DFT results

Formula & Symmetry & Case & Functional & Remark & Highest phonon wavenumber at q = 0 (without LO–TO splitting) [cm-1] \\
\hline
SnSiO$_{4}$ & Cmmm, #65 & +1.8% [100]/[001] shear strain & CHGNet 0.3.0 (machine-learned potential) & without LO-TO splitting & 801 \\